orthorhombic FNbO4Th (Pnma) | r2SCAN meta-GGA | calculated least direct gap: 4.96 eV